crystal, system, theory, remark, principal ²⁹Si hyperfine value (smallest in size) [MHz], principal ²⁹Si hyperfine value (middle in size) [MHz], principal ²⁹Si hyperfine value (largest in size) [MHz]
4H-SiC, "pair made of a vanadium atom occupying a silicon lattice site and a carbon self-interstitial, 4H polytype, charge 0, spin 1/2, on the quasi-cubic site of Si, about Cs symmetry, nucleus: Si with 4 C at 1.86 to 1.90 Å, 2.96 Å from the atom with the most spin, mean of 2 alike", HSE06, the isotropic part lacks core polarization, -28.5, -29.1, -35.2